Simulation summary

Calculations on the wet-etch scission of the Si-N bond in the silicon-rich nitride cluster Si(SiH3)2(NH2)-NHSiH3 by HF (3 extra explicit H2O, [etchant] = 1 M, associative pathway) with LC-ωPBE-D3(BJ)/SMD//B3LYP-D4 (remark: this method missed its lab check; no saddle was found, so a constrained structure stands in for it; in ωB97M-V/SMD it lies below a neighboring minimum, so is no barrier from that side) yield a Gibbs energy ΔG of the Si–N bond-breaking transition state TS3 at 25 °C referenced to infinitely separated reactants of -0.5 kJ/mol. Calculations on the BN cluster model B(NH2)(OH)–NHB(NH2)2 undergoing B–N bond cleavage by HF with H3O⁺ (aq) (3 additional explicit water molecules, 1 M preassociated etchant, associative pathway) with ωB97M-V/SMD//B3LYP-D4 (remark: this method missed its lab check; no saddle was found, so a constrained structure stands in for it) yield a Gibbs energy ΔG of the B–N bond-breaking transition state TS3 at 25 °C referenced to infinitely separated reactants of -19.1 kJ/mol.